[r²SCAN+rVV10] Ti(OMe)4 adsorbed on hydroxylated monoclinic ZrO2(-111), with 4.5 bridging OH per nm², adsorbed as the whole molecule, 0.75 per square nanometre (remark: a bond of the surface opens): adsorbate charge state from Bader charge analysis (net charge, electron gain negative) = -0.06 e, change in vacuum level on adsorption = -0.34 eV
[r2SCAN meta-GGA] cubic BAs, Sn_B center: QTAIM charge of the Sn atom with the defect in the +1 charge state = 0.81 e
[PBE0-D3(BJ)/SMD//B3LYP-D4] reaction in water of the OH⁻ anion with the silicon nitride model compound Si(NH2)F2-NHSiH3 to break the Si–N bond, 3 extra explicit H2O, [etchant] = 1 M, associative pathway (remark: this method missed its lab check): ΔGPC relative to isolated reactants (T = 25 °C) = -54.8 kJ mol⁻¹
[RPBE//rev-vdW-DF2] atomic H adsorbed on Al-terminated θ-CuAl2(001) precovered with 9.6 Cl per nm², surface cell area 1.46 nm² (remark: the same calculation in rev-vdW-DF2 missed its lab check on clean surfaces; the surface itself rearranges; the layer has a lower arrangement that the search missed; may include a further rebuilding of the surface): ΔE_form, H2(g) reference = -0.10 eV, ΔE_ads relative to the clean surface (positive = weaker adsorption) = -0.06 eV
[optB88-vdW//rev-vdW-DF2] Rh2Al5 (space group P6_3/mmc): ΔHf(298 K), harmonic approximation = -0.746 eV atom⁻¹
[r²SCAN + spin-orbit coupling + Boltzmann transport with a constant mean free path] MoAl12 (space group Im-3), at the r2SCAN equilibrium geometry (remark: the same calculation in r2SCAN missed its lab check): ordinary Hall coefficient for ωcτ ≪ 1 at 295 K (RH < 0 for electrons) = -5.66 ×10⁻¹⁰ m³/C
[DLPNO-CCSD(T)/CBS//B3LYP-D4 plus ωB97M-V/SMD solvation] reaction Si(NH2)(NHSiH3)3 + H2SO4 → NH3 + Si(NHSiH3)3(OS(O)2(OH)) in water, un-ionized molecules at 1 M in pure water, without explicit solvation (remark: checked against only a few measurements): reaction free energy at 25 °C = -78.2 kJ mol⁻¹
[RPBE] the Σ3 (7 7 -11)/(-5 -5 13)[1-10] asymmetric tilt grain boundary in fcc Cu (remark: not checked against measurements; a lower structure may exist): work of separation, W_sep = 2.05 J m⁻²
[r²SCAN+rVV10] rocksalt MgO/BeO (110) superlattice, alternating 4 and 2 cation planes, zero stress (remark: not checked against measurements): total energy referenced to 0.667 NaCl-type MgO plus 0.333 wurtzite-type BeO = 190.9 meV per formula unit
[ωB97M-V//ωB97X-D3(BJ)] breakup of the free negative ion HfCl2I⁻ into HfCl2 and I⁻ fragments (remark: not checked against measurements): dissociation energy (T = 0 K) = 1.88 eV
[r²SCAN+rVV10//rev-vdW-DF2] WO2F2 (space group Cmcm) (remark: not checked against measurements; has imaginary modes): harmonic enthalpy of formation at 298 K from solid W, O2 gas at 1 bar and F2 gas at 1 bar = -2.621 eV atom⁻¹
[ωB97M-V without VV10//ωB97X-D3(BJ)] gaseous InCl2(Me-amd), name: dichloro(N,N'-dimethylacetamidinato)indium (remark: not checked against measurements): isotropic static electronic polarizability = 19.0 Å3
[r²SCAN with HSE06 band edges] α-Si3N4 (space group P31c), Ce_Si center, at the 6c position, 4 × N at ⟨d⟩ = 1.74 Å (remark: less sure for a partly filled d or f shell; the host's gap may be too narrow; not checked against measurements): (0/+) donor level above the valence band = 0.52 eV, (0/+) donor level below the conduction band = 5.61 eV, (-/0) acceptor level above the valence band = 3.05 eV, (-/0) acceptor level below the conduction band = 3.08 eV, (2-/-) double acceptor level above the valence band = 5.41 eV, (2-/-) double acceptor level below the conduction band = 0.72 eV
[rev-vdW-DF2] Rh(C2H4)2Cp adsorbed on Rh(111) precovered with 12.7 H per nm², 1.57 nm² cell (remark: this method missed its lab check on clean surfaces): formation energy (against Rh(C2H4)2Cp(g)) = -1.07 eV, ΔE_ads relative to the clean surface (positive = weaker adsorption) = 0.34 eV
[HSE06 + a hydrogenic model with r²SCAN's band mass] 3R-MoS2 (space group R3m), Nb on Mo's site (remark: less sure for a partly filled d or f shell; this method missed its lab check): (-/0) acceptor level above the valence band = 0.08 eV, (-/0) acceptor level below the conduction band = 1.25 eV
[HSE06 on r²SCAN+rVV10 geometries] 2H-WS2:Nb (P63/mmc, 12.5% W-site substitution, [Nb] = 2.3×10²¹ cm⁻³), bulk layered structure, periodically repeated neutral impurities, r2SCAN+rVV10 lattice of the pure host, spin-orbit coupling not included (remark: not checked against measurements): centroid of the Nb d resonance in the conduction band with respect to the VBM = 2.92 eV, bottom of the Nb d level in the conduction band, measured from the valence band maximum = 2.68 eV, high-energy edge of the niobium d level in the conduction band, measured from the top of the valence band = 2.95 eV, proportion of states occupied in the conduction-band Nb d level = 0.0 %, Nb character of the Nb d level in the conduction band = 34 %